DFT results

* ordered Zn$_{0.75}$Cd$_{0.25}$Br$_{2}$, isolated sheet, on the lattice of Zn3CoBr8: DFT-LDA ionization energy 7.10 eV
* HfSSe, isolated sheet: WC ionization energy 5.70 eV
* Bi$_{2}$Ge$_{2}$S$_{5}$, isolated sheet: WC ionization energy 5.83 eV
* Sn2SSe, sheet, on the lattice of Ge2SSe: DFT (PBEsol) ionization energy 4.22 eV
* CdI$_{2}$, isolated sheet: DFT (PBEsol) ionization energy 6.30 eV
* Hf$_{2}$S$_{6}$Ti, isolated sheet: HSE06 hybrid DFT ionization energy 6.63 eV
* CrGe$_{2}$MoSe$_{6}$, isolated sheet: r2SCAN meta-GGA (remark: not the ground state) ionization energy 5.67 eV
* GePb$_{3}$SSe$_{2}$Te, isolated sheet: HSEsol (remark: doubtful) ionization energy 5.03 eV
* Cd$_{2}$IP, isolated sheet, on the lattice of Cd2AsI: rSCAN ionization energy 4.73 eV
* In3Ga5Se8, sheet, +2% biaxial strain in its plane: DFT (PBE) ionization energy 5.70 eV
* BrPZn$_{2}$, isolated sheet: revPBE+SOC (remark: doubtful) ionization energy 4.12 eV
* PbF2, sheet: DFT (PBE) ionization energy 6.99 eV